First-principles data

We ran DFT (PBEsol) on hexagonal CsKS (P6_3/mmc) and found that its hole mass (harmonic mean over directions) is 1.108 m_e.

When tetragonal MgSe4SiTl2 (I-42m) is calculated with r2SCAN meta-GGA, the hole mass (harmonic mean over directions) is 0.623 m_e.